Calculated properties

With HISS+SOC, we obtain for Ta3In [P4/mmm, No. 123] (biaxially strained by +2.4% in the (100) plane) (remark: without LO-TO splitting) a top zone-centre optical mode of 184 cm-1.

Calculations on Hf3ZrSe8 [P-3m1] (at 4 GPa) with rVV10 (remark: without LO-TO splitting) yield a top zone-centre optical mode of 261 cm-1.

With DFT (r2SCAN), we obtain for CaMg2CdO4 [Cmmm, No. 65] (biaxially strained by +3% in the (001) plane) (remark: without LO-TO splitting) a top zone-centre optical mode of 558 cm-1.

Calculations on RhPtCuAl [Pmmm, No. 47] with DFT (PBEsol) (remark: without LO-TO splitting) yield a top zone-centre optical mode of 294 cm-1.

Calculations on Co2AlGe [P4/mmm] with DFT (r2SCAN) (remark: without LO-TO splitting) yield a top zone-centre optical mode of 355 cm-1.

Calculations on SrPd3Au2 [P6/mmm, No. 191] with PET-OMat-S (machine-learned potential) (remark: without LO-TO splitting) yield a top zone-centre optical mode of 213 cm-1.

Calculations on Mg2CdHg4S7 [R3m] (+0.5% biaxial strain in the (0001) plane) with DFT (r2SCAN) (remark: without LO-TO splitting) yield a top zone-centre optical mode of 378 cm-1.

Calculations on ordered Sn0.25Si0.75 [P-3m1, No. 164] (in the unit cell of GeSi3) with GFN1-xTB (tight binding) (remark: without LO-TO splitting) yield a top zone-centre optical mode of 520 cm-1.